antiperovskite La₃InO (Pm3̄m), neutral V_O, 40-atom simulation cell by v2-sregTM => density of states within about 0.4 eV of the Fermi level 0.777 states/eV per atom